{"compound": "rock salt strontium oxide", "space_group": "Fm-3m, cubic", "method": "GGA-PBEsol", "CBM effective mass [m_e]": 0.50, "experimental value": "electron mass 0.77 m_e (polaron, Hall mobility)"}